DFT results

compound & symmetry & system & method & remark & result \\
\hline
4H-silicon carbide & #186 & Ar interstitial, in the lowest form on its migration path & DD-r²SCAN & not checked against measurements & lowest principal value of the elastic dipole (positive if it expands the crystal) (charge 0) 16.0 eV; middle principal value of the elastic dipole (positive if it expands the crystal) (charge 0) 16.0 eV; highest principal value of the elastic dipole (positive if it expands the crystal) (charge 0) 54.4 eV \\
β-gallium(III) oxide & #12 & F incorporated on the O sublattice adjacent to C incorporated on the O sublattice, in its lowest form at each charge & HSE06 & not checked against measurements & lowest principal value of the elastic dipole (positive if it expands the crystal) (charge -1, Fermi level at the valence band top) 11.8 eV; middle principal value of the elastic dipole (positive if it expands the crystal) (charge -1, Fermi level at the valence band top) 14.7 eV; highest principal value of the elastic dipole (positive if it expands the crystal) (charge -1, Fermi level at the valence band top) 14.9 eV \\
HfZrO$_{4}$ (HZO) & #7 & Cu interstitial, an ordered alloy, in the lowest form on its migration path & PBEsol & a rival form or path lies close; not checked against measurements & lowest principal value of the elastic dipole (positive if it expands the crystal) (charge +1, Fermi level at the valence band top) 8.9 eV; middle principal value of the elastic dipole (positive if it expands the crystal) (charge +1, Fermi level at the valence band top) 9.9 eV; highest principal value of the elastic dipole (positive if it expands the crystal) (charge +1, Fermi level at the valence band top) 14.8 eV \\
silicon-I & - & substitutional Sn adjacent to substitutional Al, in its lowest form at each charge & HSE06 & - & lowest principal value of the elastic dipole (positive if it expands the crystal) (charge 0) 4.8 eV; middle principal value of the elastic dipole (positive if it expands the crystal) (charge 0) 12.9 eV; highest principal value of the elastic dipole (positive if it expands the crystal) (charge 0) 12.9 eV \\
cubic boron arsenide & - & H interstitial adjacent to an As antisite on the B site, in its lowest form at each charge & HSE06 & not checked against measurements & lowest principal value of the elastic dipole (positive if it expands the crystal) (charge +1, Fermi level at the valence band top) 17.0 eV; middle principal value of the elastic dipole (positive if it expands the crystal) (charge +1, Fermi level at the valence band top) 17.0 eV; highest principal value of the elastic dipole (positive if it expands the crystal) (charge +1, Fermi level at the valence band top) 21.5 eV \\
L12 scandium trialuminide & - & Sc antisite on the Al site & PBEsol & not checked against measurements & lowest principal value of the elastic dipole (positive if it expands the crystal) 6.0 eV; middle principal value of the elastic dipole (positive if it expands the crystal) 6.0 eV; highest principal value of the elastic dipole (positive if it expands the crystal) 7.0 eV \\
wurtzite gallium nitride & #186 & B interstitial, in the lowest form on its migration path & PBEsol & a rival form or path lies close; not checked against measurements & lowest principal value of the elastic dipole (positive if it expands the crystal) (charge +1, Fermi level at the valence band top) 10.7 eV; middle principal value of the elastic dipole (positive if it expands the crystal) (charge +1, Fermi level at the valence band top) 14.9 eV; highest principal value of the elastic dipole (positive if it expands the crystal) (charge +1, Fermi level at the valence band top) 23.7 eV \\
wurtzite AlN & P63mc & B on Al's site next to interstitial N, in its lowest form at each charge & DD-r²SCAN & the spin is unsure; not checked against measurements & lowest principal value of the elastic dipole (positive if it expands the crystal) (charge +1, Fermi level at the valence band top) -6.7 eV; middle principal value of the elastic dipole (positive if it expands the crystal) (charge +1, Fermi level at the valence band top) 2.5 eV; highest principal value of the elastic dipole (positive if it expands the crystal) (charge +1, Fermi level at the valence band top) 9.0 eV \\
monoclinic hafnia & #14 & vacancy on the O sublattice adjacent to N incorporated on the O sublattice, in its lowest form at each charge & HSE06 & not checked against measurements & lowest principal value of the elastic dipole (positive if it expands the crystal) (charge +1, Fermi level at the valence band top) -3.5 eV; middle principal value of the elastic dipole (positive if it expands the crystal) (charge +1, Fermi level at the valence band top) 2.1 eV; highest principal value of the elastic dipole (positive if it expands the crystal) (charge +1, Fermi level at the valence band top) 3.7 eV \\
theta-tantalum nitride & - & Ti incorporated on the Ta sublattice & PBEsol & not checked against measurements & lowest principal value of the elastic dipole (positive if it expands the crystal) -5.6 eV; middle principal value of the elastic dipole (positive if it expands the crystal) -3.4 eV; highest principal value of the elastic dipole (positive if it expands the crystal) -3.4 eV \\
hexagonal lanthana & #164 & Co incorporated on the La sublattice, in its lowest form at each charge & DD-r²SCAN & the supercell may bias an open shell's anisotropy; not checked against measurements & lowest principal value of the elastic dipole (positive if it expands the crystal) (charge -1, Fermi level at the valence band top) -5.5 eV; middle principal value of the elastic dipole (positive if it expands the crystal) (charge -1, Fermi level at the valence band top) -5.4 eV; highest principal value of the elastic dipole (positive if it expands the crystal) (charge -1, Fermi level at the valence band top) 0.2 eV \\
θ-aluminum oxide & #12 & vacancy on the O sublattice adjacent to Si incorporated on the Al sublattice, in its lowest form at each charge & r²SCAN & the supercell may bias an open shell's anisotropy; not checked against measurements & lowest principal value of the elastic dipole (positive if it expands the crystal) (charge 0) -10.7 eV; middle principal value of the elastic dipole (positive if it expands the crystal) (charge 0) -2.9 eV; highest principal value of the elastic dipole (positive if it expands the crystal) (charge 0) 2.0 eV \\
beta-silicon nitride & #176 & Ir incorporated on the Si sublattice, in its lowest form at each charge & HSE06 & not checked against measurements & lowest principal value of the elastic dipole (positive if it expands the crystal) (charge +1, Fermi level at the valence band top) 2.5 eV; middle principal value of the elastic dipole (positive if it expands the crystal) (charge +1, Fermi level at the valence band top) 12.4 eV; highest principal value of the elastic dipole (positive if it expands the crystal) (charge +1, Fermi level at the valence band top) 12.6 eV \\
alpha-quartz silica & #154 & O self-interstitial adjacent to As incorporated on the Si sublattice, in its lowest form at each charge & HSE06 & not checked against measurements & lowest principal value of the elastic dipole (positive if it expands the crystal) (charge -1, Fermi level at the valence band top) -0.9 eV; middle principal value of the elastic dipole (positive if it expands the crystal) (charge -1, Fermi level at the valence band top) 7.3 eV; highest principal value of the elastic dipole (positive if it expands the crystal) (charge -1, Fermi level at the valence band top) 9.8 eV \\
Cu (copper) & #225 & Cr-vacancy complex, in the lowest form on its migration path & PBEsol & a rival form or path lies close; this method missed its lab check & lowest principal value of the elastic dipole (positive if it expands the crystal) -2.3 eV; middle principal value of the elastic dipole (positive if it expands the crystal) -1.1 eV; highest principal value of the elastic dipole (positive if it expands the crystal) -0.3 eV \\
Mo (molybdenum) & #229 & H interstitial, in the lowest form on its migration path & RPBE & the same calculation in PBEsol missed its lab check & lowest principal value of the elastic dipole (positive if it expands the crystal) 4.5 eV; middle principal value of the elastic dipole (positive if it expands the crystal) 4.9 eV; highest principal value of the elastic dipole (positive if it expands the crystal) 4.9 eV \\
InGaZnO$_{4}$ (IGZO) & #10 & vacancy on the In sublattice adjacent to a Ga antisite on the Zn site, with its cations ordered, in its lowest form at each charge & HSE06 & not checked against measurements & lowest principal value of the elastic dipole (positive if it expands the crystal) (charge -2, Fermi level at the valence band top) -3.4 eV; middle principal value of the elastic dipole (positive if it expands the crystal) (charge -2, Fermi level at the valence band top) -0.5 eV; highest principal value of the elastic dipole (positive if it expands the crystal) (charge -2, Fermi level at the valence band top) 0.1 eV \\
C54 titanium disilicide & - & vacancy on the Ti sublattice adjacent to Nb incorporated on the Ti sublattice, in the lowest form on its migration path & r²SCAN & a rival form or path lies close; not checked against measurements & lowest principal value of the elastic dipole (positive if it expands the crystal) -3.6 eV; middle principal value of the elastic dipole (positive if it expands the crystal) -0.6 eV; highest principal value of the elastic dipole (positive if it expands the crystal) -0.3 eV \\
monoclinic ZrO2 & P21/c & Cl on O's site next to interstitial H, in its lowest form at each charge & DD-r²SCAN & the supercell may bias an open shell's anisotropy; not checked against measurements & lowest principal value of the elastic dipole (positive if it expands the crystal) (charge -1, Fermi level at the valence band top) 5.4 eV; middle principal value of the elastic dipole (positive if it expands the crystal) (charge -1, Fermi level at the valence band top) 12.2 eV; highest principal value of the elastic dipole (positive if it expands the crystal) (charge -1, Fermi level at the valence band top) 17.6 eV \\
diamond-cubic germanium & - & substitutional P adjacent to substitutional P, in its lowest form at each charge & r²SCAN & the pair may not be bound & lowest principal value of the elastic dipole (positive if it expands the crystal) (charge +1, Fermi level at the valence band top) -4.8 eV; middle principal value of the elastic dipole (positive if it expands the crystal) (charge +1, Fermi level at the valence band top) -4.8 eV; highest principal value of the elastic dipole (positive if it expands the crystal) (charge +1, Fermi level at the valence band top) 5.7 eV \\
C & Fd-3m & Cl on C's site, in its lowest form at each charge & HSE06 & - & lowest principal value of the elastic dipole (positive if it expands the crystal) (charge -1, Fermi level at the valence band top) 21.1 eV; middle principal value of the elastic dipole (positive if it expands the crystal) (charge -1, Fermi level at the valence band top) 23.2 eV; highest principal value of the elastic dipole (positive if it expands the crystal) (charge -1, Fermi level at the valence band top) 62.5 eV \\
bixbyite In2O3 & Ia-3 & Zn on In's site next to a vacancy of In, in the lowest form on its migration path & r²SCAN & the pair may not be bound; a rival form or path lies close; not checked against measurements & lowest principal value of the elastic dipole (positive if it expands the crystal) (charge -4, Fermi level at the valence band top) 5.5 eV; middle principal value of the elastic dipole (positive if it expands the crystal) (charge -4, Fermi level at the valence band top) 6.2 eV; highest principal value of the elastic dipole (positive if it expands the crystal) (charge -4, Fermi level at the valence band top) 11.4 eV \\
Ta & Im-3m & interstitial O, in the lowest form on its migration path & r²SCAN & the same calculation in PBEsol missed its lab check & lowest principal value of the elastic dipole (positive if it expands the crystal) 5.4 eV; middle principal value of the elastic dipole (positive if it expands the crystal) 5.4 eV; highest principal value of the elastic dipole (positive if it expands the crystal) 13.3 eV \\
c-boron nitride & - & vacancy on the N sublattice adjacent to C incorporated on the N sublattice, in its lowest form at each charge & HSE06 & not checked against measurements & lowest principal value of the elastic dipole (positive if it expands the crystal) (charge 0) 0.1 eV; middle principal value of the elastic dipole (positive if it expands the crystal) (charge 0) 1.3 eV; highest principal value of the elastic dipole (positive if it expands the crystal) (charge 0) 4.6 eV \\